DFT results

Calculations on the gas-phase dissociation NHEt⁻ → NEt⁻ + H (parent molecule: ethylaminyl radical) with ωB97M-V//ωB97X-D3(BJ) (remark: not checked against measurements) yield a D(0 K) of 3.94 eV.
With ωB97M-V//ωB97X-D3(BJ), we obtain for the gas-phase dissociation Mg(CF3)2⁺ (rearranged) → Mg(CF3)⁺ + CF3 (remark: not checked against measurements) a D(0 K) of 0.89 eV.
With ωB97M-V//ωB97X-D3(BJ), we obtain for the gas-phase dissociation GeH3(NHMe)⁺ → GeH3 + NHMe⁺ (rearranged) (remark: not checked against measurements) a D(0 K) of 0.94 eV.
Calculations on the gas-phase dissociation Si(CH2Ph)(OMe)3⁺ → Si(CH2Ph)(OMe)2 + OCH3⁺ (rearranged) with ωB97M-V//ωB97X-D3(BJ) (remark: not checked against measurements) yield a D(0 K) of 4.47 eV.
With ωB97M-V//ωB97X-D3(BJ), we obtain for the gas-phase dissociation SnH3(tBu)⁻ → SnH2(tBu)⁻ + H (remark: not checked against measurements; the ion is at best metastable) a D(0 K) of 0.93 eV.
Calculations on the gas-phase dissociation CH3CO⁻ → CMe⁻ + O (parent molecule: acetyl radical) with ωB97M-V//ωB97X-D3(BJ) (remark: not checked against measurements) yield a D(0 K) of 7.73 eV.
With ωB97M-V//ωB97X-D3(BJ), we obtain for the gas-phase dissociation La(OH)3⁺ → La(OH)2⁺ + OH (remark: not checked against measurements) a D(0 K) of 0.95 eV.
With ωB97M-V//ωB97X-D3(BJ), we obtain for RuCl₂(CO)₃⁻(g) → RuCl(CO)₃⁻(g) + Cl(g) (remark: not checked against measurements) a D(0 K) of 3.09 eV.
With ωB97M-V//ωB97X-D3(BJ), we obtain for the gas-phase dissociation Ti(OiPr)2⁻ → Ti(OiPr) + OiPr⁻ (remark: not checked against measurements; a ground state's spin is unsure) a D(0 K) of 3.88 eV.
Calculations on the gas-phase dissociation ZrH2Cl⁻ → ZrH2⁻ + Cl with ωB97M-V//ωB97X-D3(BJ) (remark: not checked against measurements; a ground state's spin is unsure) yield a D(0 K) of 5.71 eV.
Calculations on the dissociation of gaseous GeH₂(CF₃)⁻ into GeH₂ and CF₃⁻ with ωB97M-V//ωB97X-D3(BJ) (remark: not checked against measurements) yield a D(0 K) of 2.70 eV.
Calculations on CH₂(SiCl₃)₂⁻(g) → SiCl₃CHSiCl₃⁻(g) + H(g) (parent molecule: bis(trichlorosilyl)methane) with ωB97M-V//ωB97X-D3(BJ) (remark: not checked against measurements) yield a D(0 K) of 1.43 eV.